Calculated properties

Calculations on the Al-Ti complex formed by replacing two Cu atoms with one Al and one Ti in Cu in Fm-3m (108-atom host supercell) with r2SCAN meta-GGA yield a Al-Ti distance (in the most stable configuration found) of 3.55 Å.